Computed values

Zn vacancy near the interface of amorphous Al2O3 on ZnO(11-20), distance from interface 1 into the ZnO: 2.3 Å by r2SCAN (remark: one site in one model; shallow levels aren't counted) → stable charge with the Fermi level at the VBM of ZnO 1 e, stable charge with the Fermi level at the CBM of ZnO -2 e